First-principles data

* α-Al₂O₃, H in an interstitial position paired with a native O interstitial (Hᵢ–Oᵢ), charge 0, spin 1/2, about C1 symmetry, nucleus: Al with 6 O at 1.80 to 2.24 Å, 1.8 Å from the atom with the most spin: DD-PBE0 on HSE06 geometries (remark: this charge is never the stable one; the isotropic part lacks core polarization) isotropic component of the aluminum-27 hyperfine interaction -16.3 MHz, b(²⁷Al) = (A∥ − A_iso)/2 1.21 MHz
* aluminum nitride (AlN), C replacing N paired with the N vacancy (C(N)–V(N)), charge +1, spin 1/2, about Cs symmetry, nucleus: Al with 4 N at 1.89 Å, 3.13 Å from the atom with the most spin: r²SCAN on HSE06 geometries (remark: the isotropic part lacks core polarization) isotropic component of the aluminum-27 hyperfine interaction 9.19 MHz, b(²⁷Al) = (A∥ − A_iso)/2 0.28 MHz